DFT results

crystal & system & theory & remark & result \\
\hline
β-Si3N4(0001) surface with 6.0 NH2/nm² and 6.0 NH/nm² & recoil ejection of Si(NH2) from the surface, entire Si(NH2) fragment knocked perpendicularly away from the surface, initially held by 3 Si–N bonds with its Si atom 2.27 Å lower than the highest atom, lateral cell area 1.50 nm², 0 K & r2SCAN molecular dynamics & not checked against measurements; the threshold for a recoil of one of its atoms alone could be quite different & minimum recoil energy for ejection 21.5 eV; threshold recoil energy divided by the unrelaxed removal energy 1.69 \\
initially adsorbate-free TiN(100) slab with F added at an areal density of 16.8 nm⁻² & recoil ejection of F from the surface, outermost F coordinated to 1 Ti of the surface, kicked straight out along the normal, lateral cell area 0.71 nm², 0 K & r2SCAN molecular dynamics & not checked against measurements; the fragment may still share charge with the slab where its flight was stopped & minimum recoil energy for ejection 5.81 eV; threshold recoil energy divided by the unrelaxed removal energy 1.04 \\
Si(110), with one H on each top Si atom, then modified (added H: 4.8 per nm²) & recoil ejection of SiH3 from the surface, whole SiH3 group kicked along the outward surface normal, 1 Si–Si bond to the surface, group's Si atom 0.97 Å below the topmost atom, 1.25 nm² cell, 0 K & r2SCAN molecular dynamics & this method missed its lab check on differences between elements' cohesive energies; the threshold for a recoil of one of its atoms alone could be quite different & minimum recoil energy for ejection 3.98 eV; threshold recoil energy divided by the unrelaxed removal energy 1.38 \\
initially bare monoclinic HfO2(-111), then modified (O replaced by 2 Br: 0.8 per nm²) & recoil ejection of Br from the surface, momentum imparted along the outward normal to Br lying 0.20 Å below the uppermost atom and held to the surface by 2 Br-Hf bonds, 1.31 nm² surface cell at 0 K & r2SCAN molecular dynamics & not checked against measurements; the fragment may still share charge with the slab where its flight was stopped & minimum recoil energy for ejection 5.86 eV; threshold recoil energy divided by the unrelaxed removal energy 1.14 \\
clean (110) surface of GaAs & recoil ejection of As from the surface, As knocked outward at 0° to the surface normal, no atom higher, 3 As-Ga bonds to the substrate, 1.35 nm² supercell at 0 K & r2SCAN molecular dynamics & not checked against measurements & minimum recoil energy for ejection 7.71 eV; threshold recoil energy divided by the unrelaxed removal energy 1.34 \\
H-terminated Si0.5Ge0.5(100)-(2×1) (one H per dimer atom) after addition of 0.8 HCl per nm² & recoil ejection of SiH2 from the surface, SiH2 with 2 Si-Si bonds to the surface given a translational kick straight out along the normal, its Si starting 1.84 Å under the highest atom, in a 1.22 nm² cell at 0 K & r2SCAN molecular dynamics & not checked against measurements; the threshold for a recoil of one of its atoms alone could be quite different & minimum recoil energy for ejection 6.04 eV; threshold recoil energy divided by the unrelaxed removal energy 1.18 \\
fluorinated monoclinic ZrO2(001), with 7.5 bridging F per nm² & recoil ejection of O from the surface, kick along the outward normal to the O atom, which has 2 O-Zr bonds to the surface and lies 0.22 Å below the highest atom, 1.07 nm² cell at 0 K & r2SCAN molecular dynamics & not checked against measurements & minimum recoil energy for ejection 10.1 eV; threshold recoil energy divided by the unrelaxed removal energy 1.08 \\
monolayer of MoS2, then modified (S replaced by O: 2.9 per nm²) & recoil ejection of MoO from the surface, kick along the outward normal to the group MoO as a whole with ligands that it shared with its neighbours, which has 4 Mo-S, 1 Mo-O and 2 O-Mo bonds to the surface and whose Mo lies 1.66 Å below the highest atom, 1.40 nm² cell at 0 K & r2SCAN molecular dynamics & not checked against measurements; it probably has to squeeze past another atom; the threshold for a recoil of one of its atoms alone could be quite different & threshold recoil energy (at which the Mo leaves as MoO2) 18.8 eV \\
initially clean Ru(0001) with 4.0 H atoms added per nm² & recoil ejection of H from the surface, H knocked outward at 0° to the surface normal, no atom higher, 3 H-Ru bonds to the substrate, 0.76 nm² supercell at 0 K & r2SCAN molecular dynamics & this method missed its lab check on differences between elements' cohesive energies & minimum recoil energy for ejection 3.03 eV; threshold recoil energy divided by the unrelaxed removal energy 1.00 \\
α-quartz SiO2(0001) with 9.7 F per nm² & recoil ejection of O from the surface, momentum imparted along the outward normal to O lying 1.87 Å below the uppermost atom and held to the surface by 2 O-Si bonds, 1.44 nm² surface cell at 0 K & r2SCAN molecular dynamics & not checked against measurements & minimum recoil energy for ejection 12.3 eV; threshold recoil energy divided by the unrelaxed removal energy 1.29 \\
rearranged form of fluorinated β-Ga2O3(010), with terminal F and bridging F & recoil ejection of F from the surface, outermost F coordinated to 1 Ga of the surface, kicked straight out along the normal, lateral cell area 1.37 nm², 0 K & r2SCAN molecular dynamics & not checked against measurements & minimum recoil energy for ejection 5.59 eV; threshold recoil energy divided by the unrelaxed removal energy 1.08 \\
bare germanium (100) with p(2×2) dimer buckling & recoil ejection of Ge from the surface, kick along the outward normal to the Ge atom, which has 3 Ge-Ge bonds to the surface and is outermost, 1.28 nm² cell at 0 K & r2SCAN molecular dynamics & this method missed its lab check on differences between elements' cohesive energies & minimum recoil energy for ejection 6.54 eV; threshold recoil energy divided by the unrelaxed removal energy 1.27 \\
bare Al(111) surface & recoil ejection of Al from the surface, kick 25° from the outward normal at a random open azimuth to the Al atom, which has 9 Al-Al bonds to the surface and is outermost, 0.83 nm² cell at 0 K & r2SCAN molecular dynamics & this method missed its lab check on differences between elements' cohesive energies & minimum recoil energy for ejection 5.15 eV; threshold recoil energy divided by the unrelaxed removal energy 1.23 \\
bare 4H-SiC(11-20) & recoil ejection of C from the surface, kick along the outward normal to the C atom, which has 3 C-Si bonds to the surface and is outermost, 1.07 nm² cell at 0 K & r2SCAN molecular dynamics & not checked against measurements & minimum recoil energy for ejection 10.7 eV; threshold recoil energy divided by the unrelaxed removal energy 1.16 \\
amorphous Si2N2O with 1.7 NH2, 3.4 OH and 3.4 NH per nm² & recoil ejection of NH2 from the surface, COM kick to NH2 along the outward normal, 1 N-Si bond to slab, group's N at depth 0.66 Å from topmost atom, A_cell = 1.18 nm², T = 0 K & r2SCAN molecular dynamics & not checked against measurements; a learned potential made the glass; the threshold for a recoil of one of its atoms alone could be quite different & minimum recoil energy for ejection 5.55 eV; threshold recoil energy divided by the unrelaxed removal energy 1.12 \\
bare Au(111) & recoil ejection of Au from the surface, kick along the outward normal to the Au atom, which has 9 Au-Au bonds to the surface and is outermost, 0.87 nm² cell at 0 K & r2SCAN molecular dynamics & this method missed its lab check on differences between elements' cohesive energies & minimum recoil energy for ejection 4.40 eV; threshold recoil energy divided by the unrelaxed removal energy 1.06 \\
Mo(110), with half a layer of O in threefold hollows (2×1) & recoil ejection of Mo from the surface, kick along the outward normal to the Mo atom, which has 10 Mo-Mo and 1 Mo-O bonds to the surface and lies 1.20 Å below the highest atom, 1.12 nm² cell at 0 K & r2SCAN molecular dynamics & this method missed its lab check on differences between elements' cohesive energies; it probably has to squeeze past another atom & minimum recoil energy for ejection 9.00 eV; threshold recoil energy divided by the unrelaxed removal energy 1.17 \\
bare α-Al2O3(0001) & recoil ejection of Al from the surface, momentum imparted along the outward normal to Al lying 1.01 Å below the uppermost atom and held to the surface by 6 Al-O bonds, 1.37 nm² surface cell at 0 K & r2SCAN molecular dynamics & not checked against measurements; it probably has to squeeze past another atom & minimum recoil energy for ejection 24.5 eV; threshold recoil energy divided by the unrelaxed removal energy 1.46 \\
diamond(111), with one H on each top C atom & recoil ejection of CH from the surface, kick along the outward normal to the group CH as a whole, which has 3 C-C bonds to the surface and whose C lies 1.10 Å below the highest atom, 0.88 nm² cell at 0 K & r2SCAN molecular dynamics & this method missed its lab check on differences between elements' cohesive energies; the threshold for a recoil of one of its atoms alone could be quite different & minimum recoil energy for ejection 15.3 eV; threshold recoil energy divided by the unrelaxed removal energy 1.30 \\